Computed values

formula; symmetry; case; method; remark; result
TiB12; Fm-3m; -; r²SCAN; -; bulk elastic modulus 231 GPa
K4InBrCl4; Cm; +1.2% biaxial strain in the (001) plane; GGA-PBEsol; doubtful; average electron effective mass 0.63 mₑ
orthorhombic CaVO3; Pnma; at 8 GPa; r²SCAN; -; total magnetic moment per atom 0.2 Bohr magnetons per atom
NbRuIrCu; Pmmm, No. 47; biaxially strained by -1.2% in the (001) plane; PET-OMAD-S (machine-learned potential); -; "strain-induced change in total energy 3.646 meV atom⁻¹; mean in-plane stress (negative in compression) -3.797 GPa"